Computed values

| compound | case | method | remark | lower limit of log10 of the uptake rate on TiN(100) over that on SiO₂ at 150 °C | lower limit of log10 of the uptake rate on TiN(100) over that on SiO₂ at 250 °C | lower limit of log10 of the uptake rate on TiN(100) over that on SiO₂ at 350 °C | upper limit of the common logarithm of the ratio of the uptake rate on the (100) surface of TiN to that on SiO₂ at 150 °C | upper limit of the common logarithm of the ratio of the uptake rate on the (100) surface of TiN to that on SiO₂ at 250 °C | upper limit of the common logarithm of the ratio of the uptake rate on the (100) surface of TiN to that on SiO₂ at 350 °C |
|---|---|---|---|---|---|---|---|---|---|
| clean TiN(100) vs. a-SiO₂ with 4.1 OH/nm² | initial uptake of tetrakis(dimethylamido)molybdenum after the inhibitor aniline (100 Pa; a full layer wherever it stays), precursor at 10 Pa | transition-state theory on r2SCAN+rVV10 (no better than guessing on published processes) | this method missed its lab check on sticking probabilities; first steps on ideal surfaces, not a film's selectivity; one patch of a glass that a learned potential made; the limits are for a further step that takes 1 s or no time; the slab has a lower form; this approach missed its lab check on selectivity; uptake on SiO2 may be too high; uptake on TiN(100) is rough | -54.1 | -45.9 | -40.2 | -52.7 | -44.6 | -39.2 |